Calculated properties

crystal	case	theory	remark	log10 of the rate constant of the forward reaction in s⁻¹ at 200 °C	log10 of the rate constant of the forward reaction in s⁻¹ at 300 °C	log10 of the rate constant of the forward reaction in s⁻¹ at 400 °C
the reaction Rh(Me-amd)(CO)2* → Rh(Me-amd)(CO)* + CO* on Rh(111) precovered with 10.2 Si per nm²	1.57 nm² cell, Me-amd: N,N'-dimethylacetamidinate	harmonic transition-state theory on rev-vdW-DF2	this method missed its lab check on clean surfaces' barriers; the surface itself rearranges; the barrier may be too high, as the path starts above the reactants' lowest state; may be too fast, as any rise to the separated fragments isn't counted	2.7	4.4	5.6